Calculated properties

We ran MACE-MPA-0 (machine-learned potential) on barium peroxide (I4₁/amd) and found that its formation enthalpy is -1.24 eV atom⁻¹. In experiments on BaO2 (I4/mmm), the formation enthalpy is -634.3 kJ/mol, or -2.191 eV/atom (single crystal, 298 K).
We ran rVV10 on F₆NiV (R3̄) (remark: not the ground state; doubtful: it includes the strain energy of another functional's geometry) and found that its formation enthalpy is -2.55 eV atom⁻¹.
We ran DFT (LDA) on Si₄Ti₃V (Pmmm) and found that its formation enthalpy is -0.55 eV atom⁻¹.
When S₃SnZn (R3̄) is calculated with DFT-PBEsol, the formation enthalpy is -0.50 eV atom⁻¹.
We ran DFT (r2SCAN) on O₆TaYZr (P4₂nm) and found that its formation enthalpy is -3.54 eV atom⁻¹.
When Ga4AlP3As2 (R3m) is calculated with DFT (LDA) (remark: doubtful: it includes the strain energy of another functional's geometry), the formation enthalpy is -0.40 eV atom⁻¹.
We ran DFT (LDA) on GaAl4N5 (Imm2) (remark: doubtful: it includes the strain energy of another functional's geometry) and found that its formation enthalpy is -1.48 eV atom⁻¹.
When AuPtTi (P4/nmm) is calculated with r²SCAN+SOC, the formation enthalpy is -0.79 eV atom⁻¹.